First-principles data

At the r2SCAN, Reuss's bound at 300 K level, LiZr$_4$N$_5$ in I4/m, no. 87 shows a Reuss bulk modulus at 300 K by r2SCAN of 220.5 GPa.
At the r2SCAN+rVV10 level, Cr$_2$F$_5$ in C2/c, no. 15 shows a shear modulus of 34 GPa and a Young's modulus of 85 GPa.
At the r2SCAN level, the (301) surface of LiMgN in Pnma (remark: may be polar) shows a surface energy of 1.2 J/m².
At the r2SCAN+rVV10 level, BaCaI4 in P2/c shows a formation energy of -1.9 eV per atom.
At the r2SCANh level, CdZn15Ge16As8P24 in P1 shows a net magnetic moment of 0.0 μB per atom.
At the RPBE level, the Nb$_6$PtCu (111) surface in Pm$\bar{3}$, no. 200 shows an adsorption energy of CO by RPBE of -2.29 eV, an adsorption energy of C by RPBE of 0.60 eV and an adsorption energy of C less that of CO by RPBE of 2.89 eV.
At the r2SCAN level, the (101) surface of Sr3SiO5 in I4/mcm shows a surface energy of 1.0 J/m².
According to r2SCAN, the (130) surface of Zn5Al7 in Pmm2 has a surface energy of 0.8 J/m².
At the r2SCAN+rVV10 level, CsBiF$_6$ in R$\bar{3}$, no. 148 shows a net magnetic moment of 0.0 μB per atom.
According to PBEsol, the (001) surface of LaOsGe3 in I4mm has a surface energy of 1.4 J/m².
At the r2SCAN level, the Cu$_{33}$Ag$_7$ (01$\bar{1}$) surface in P1, no. 1 shows a surface energy of 1.4 J/m².
At the r2SCAN+rVV10 level, Sc$_4$C$_2$S in R$\bar{3}$m, no. 166 shows a shear modulus of 65 GPa and a Young's modulus of 159 GPa.